According to DFT (r2SCAN), Sr_Ba in BaScGeH [P-6m2] (1/8 substitution) has a ΔE_sub of 0.02 eV.

According to optB88-vdW, I_Se (site 2 of 4) in NbW3Se8 [P-6m2] (1/24 substitution) (remark: doubtful: it includes the strain energy of another functional's geometry) has a ΔE_sub of 1.56 eV.

At the DFT (PBE) level, Mn_Si (site 3 of 3) in Sn2Ge3Si3 [P3m1] (1/12 substitution) (remark: doubtful: it includes the strain energy of another functional's geometry) shows a ΔE_sub of 1.26 eV.

According to MACE-MPA-0 (machine-learned potential), Pb_Ga in cubic GaSb (1/16 substitution) has a ΔE_sub of 0.78 eV.

According to r2SCAN+D3(BJ), Bi_Pt in TiPtSe2Te2 [P-3m1] (1/4 substitution) has a ΔE_sub of 2.17 eV.

According to DFT (PBE), P_Si (next to 1 C) in CSi3 [R3m] (1/21 substitution) has a ΔE_sub of -0.18 eV.

At the DFT (PBE) level, a vanadium substitutional on Ti (next to 4 C and 2 N) in Ti2CN [P4/mmm] (1/16 substitution) shows a ΔE_sub of 1.11 eV.

At the SevenNet-l3i5 (machine-learned potential) level, Cl substituting for S in MgSn2SSe2 [P-3m1] (1 in 4) shows a ΔE_sub of -0.29 eV.

At the DFT (PBE) level, Cr_Mo (site 1 of 2) in MoN [P63/mmc] (1/16 substitution) (remark: doubtful) shows a ΔE_sub of 0.03 eV.

According to DFT (PBEsol), Ni_Co in a sheet of NbCoTe2 (1/8 substitution) has a ΔE_sub of -0.31 eV.

At the DFT (PBE) level, Au_Ag in Mg2PdAg [Cmmm] ((110)-oriented, in-plane biaxial strain of +1.2%, 1 of 8 sites doped) shows a ΔE_sub of -0.76 eV.

At the PBE+D3(BJ) level, S_I (next to 2 Cd) in CdMgBr2I2 [Pmm2] (1/8 substitution) shows a ΔE_sub of 1.89 eV.

At the DFT (r2SCAN) level, Ti_Hf in HfPtSi [Pnma] (1/8 substitution) shows a ΔE_sub of 0.34 eV.

At the DFT (PBEsol) level, O_N (site 4 of 4) in alpha-Si3N4 [P31c] (1/16 substitution) (remark: doubtful: it includes the strain energy of another functional's geometry) shows a ΔE_sub of 1.25 eV.

According to DFT (PBE), Fe_Ru (next to 8 Al and 2 Co) in Ru2CoCuAl8 [P4/mmm] (1/8 substitution) has a ΔE_sub of 0.53 eV.

At the DFT (r2SCAN) level, Fe_Ga (site 1 of 3) in Ga3Al2As5 [Cm] (1/9 substitution) shows a ΔE_sub of 1.64 eV.

According to optB88-vdW, Sn_Sb in hexagonal NiSb (1/16 substitution) (remark: doubtful: it includes the strain energy of another functional's geometry) has a ΔE_sub of -0.18 eV.

At the PET-OMat-S (machine-learned potential) level, Sn_Bi in Laves phase CsBi2 (1/16 substitution) shows a ΔE_sub of 0.14 eV.

According to DFT-LDA, Al_Si (site 2 of 2) in Si3GeO8 [Cmmm] (1/6 substitution) (remark: doubtful: it includes the strain energy of another functional's geometry) has a ΔE_sub of 1.07 eV.

According to optB88-vdW, Bi substituting for Si in SiC [I-4m2] (under +0.5% of biaxial strain in the (001) plane, 1 in 16) (remark: doubtful: it includes the strain energy of another functional's geometry) has a ΔE_sub of 6.06 eV.

At the DFT (r2SCAN) level, Te substituting for Se in chalcopyrite CuAlSe2 [I-42d] (1 in 16) shows a ΔE_sub of 0.85 eV.

At the DFT-LDA level, Si substituting for Al in ScIn2AlN4 [P-42m] (1 in 4) (remark: doubtful: it includes the strain energy of another functional's geometry) shows a ΔE_sub of 0.80 eV.

According to RPBE, C_As (site 1 of 4) in GaAl5As6 [Pmm2] (1/12 substitution) (remark: doubtful: it includes the strain energy of another functional's geometry) has a ΔE_sub of 2.45 eV.

At the SevenNet-0 (machine-learned potential) level, Hf substituting for Zr in ZrSnTe [P4/nmm] (1 in 8) shows a ΔE_sub of 0.37 eV.